Within r2SCAN meta-GGA, Mg$_{3}$Ni$_{4}$ScTi$_{8}$O$_{24}$ [R$\bar{3}$] is found to have a heat of formation of -2.87 eV atom⁻¹.
Al$_{8}$SnO$_{14}$ [C2/m] was studied in HSE06 hybrid DFT, where its theoretical band gap E$_{g}$ equals 4.22 eV.
Within r²SCAN+rVV10, RhCuZn$_{2}$Sb$_{2}$ [I$\bar{4}$2d] is found to have a ρ$_{calc}$ of 8.17 g/cm³, a formation energy ΔE$_{cp}$ relative to the most competing phases of 106 meV/atom, an E$_{coh}$ of 3.35 eV atom⁻¹ and a density of states at the Fermi level of 0.38 per eV per atom.
Within HSE06 hybrid DFT, KNaCaTaAs$_{3}$ [Pnma] is found to have a theoretical band gap E$_{g}$ of 1.48 eV.
TiSn$_{3}$O$_{8}$ [Cmmm] was studied in the study of doping limits (r²SCAN, against HSE06's band edges), where its VBM-referenced Fermi energy at the hole-doping limit equals 1.04 eV and its CBM energy minus n-type Fermi-level pinning energy equals -0.67 eV.
Ni$_{8}$GaAl [R$\bar{3}$m] was studied in r2SCAN meta-GGA, where its bulk modulus B equals 206 GPa.
Within the study of adsorption in HSE06 (starting from r²SCAN's structures), the (110) surface of Sn6SiO8 [F-43m] (remark: at this coverage) is found to have a HSE06 adsorption energy of OH of 0.72 eV.
the Li$_{2}$As$_{7}$Te$_{12}$(001) surface [C2/m] was studied in r2SCAN meta-GGA, where its surface formation energy equals 0.06 J m⁻².
Within r2SCAN meta-GGA, BaMgSb [P4/nmm] is found to have a heat of formation of -0.82 eV atom⁻¹.
Ca$_{2}$HgSn [Fm$\bar{3}$m] was studied in HSE06 hybrid DFT, where its theoretical smallest direct gap equals 0.18 eV and its bandgap calculated with spin–orbit coupling (SOC) equals 0.05 eV.
HfV$_{2}$O$_{6}$ [C2/m] was studied in r²SCAN+U+rVV10, where its G equals 42 GPa and its elastic modulus equals 102 GPa.
HfTi2O6 [Pm] (no spin) was studied in r2SCAN meta-GGA, where its volume equals 11.4 Å³ per atom.
Within r²SCAN+rVV10, against HSE06's band edges, interstitial H in Be2SnSiSbAs3 [P2221] is found to have a donor CTL below the CB minimum of 0.76 eV, an acceptor CTL w.r.t. VBM of 0.31 eV, a depth of the deepest CTL from the closest band edge of 0.31 eV and a formation energy of interstitial H⁺ with the Fermi level at the valence band maximum of 1.58 eV.
Gd$_{8}$AgGa$_{7}$O$_{24}$ [P$\bar{1}$] was studied in HSE06 hybrid DFT (remark: the magnetic order is undecided), where its magnetic moment per atom equals 0.00 μB per atom.
Within r2SCAN meta-GGA, CsZr$_{3}$Se$_{6}$ [C2/m] is found to have a bulk modulus B of 24 GPa.
Mg$_{3}$CoV$_{4}$P$_{16}$O$_{48}$ [P2] was studied in r²SCAN+U (remark: the magnetic order is undecided), where its magnetic moment per atom equals 0.12 μB per atom.
Within r2SCAN meta-GGA, KZr$_{2}$NiIr$_{3}$PdAl$_{2}$SbAs [R3m] is found to have a theoretical band gap E$_{g}$ of 0.00 eV.
Sr$_{2}$Mg$_{2}$CuAs$_{3}$ [P6$_{3}$/mmc] was studied in r²SCAN+rVV10, where its heat of formation equals -1.07 eV atom⁻¹.
Within r2SCAN meta-GGA, W$_{4}$ReSi$_{10}$ [Immm] is found to have a G of 191 GPa and an elastic modulus of 452 GPa.
Cu2ReO5 [C2/m] was studied in HSE06 hybrid DFT, where its volume equals 14.7 Å³ per atom.
Hf$_{5}$CuAu$_{3}$ [I4mm] was studied in r2SCAN meta-GGA, where its G equals 52 GPa and its elastic modulus equals 138 GPa.
B1 K2 Rb1 S5 Sn1 [Cm] was studied in r²SCAN+rVV10, where its heat of formation equals -1.03 eV atom⁻¹.
Within r2SCAN meta-GGA, Cu$_{2}$Ti$_{4}$O$_{9}$ [C2/m] is found to have a ρ$_{calc}$ of 3.81 g/cm³, a formation energy ΔE$_{cp}$ relative to the most competing phases of 65 meV/atom and an E$_{coh}$ of 6.17 eV atom⁻¹.
SmTiO$_{2}$N [Pc] was studied in r²SCANh (remark: 4f moments left out), where its magnetic moment per atom equals 0.00 μB per atom.
Within r2SCAN meta-GGA, the VWMn$_{2}$Fe$_{2}$AlSi(113) surface [P$\bar{4}$m2] (no spin) is found to have a work function Φ of 4.39 eV.
Within r²SCAN+rVV10, Cs$_{2}$Ge$_{2}$SiO$_{7}$ [P1] is found to have a heat of formation of -2.20 eV atom⁻¹.
LuMoO$_{3}$ [Pnma] was studied in r2SCAN meta-GGA, where its heat of formation equals -2.76 eV atom⁻¹.
Y2RuSi [Amm2] was studied in r2SCAN meta-GGA, where its ρ$_{calc}$ equals 5.81 g/cm³, its formation energy ΔE$_{cp}$ relative to the most competing phases equals 53 meV/atom, its E$_{coh}$ equals 5.46 eV atom⁻¹ and its density of states at the Fermi level equals 0.54 per eV per atom.
BiTi2Ta(PO4)6 [R3] was studied in r²SCANh, where its volume equals 13.6 Å³ per atom.
Within r2SCAN meta-GGA, Sr$_{2}$Ru$_{2}$O$_{7}$ [Fd$\bar{3}$m] is found to have a G of 87 GPa and an elastic modulus of 222 GPa.
Within r2SCAN meta-GGA, Rb$_{2}$GeBr$_{4}$ [P$\bar{1}$] is found to have a magnetic moment per atom of 0.00 μB per atom.
Within PET-MAD, in a cluster expansion on structures that the potential relaxed and DFT didn't, Zr$_{6}$AuSn$_{2}$ [P$\bar{6}$2m] (pair: Au Sn) (remark: or higher) is found to have a complete disordering temperature (MLIP-based cluster expansion) of 4000 K.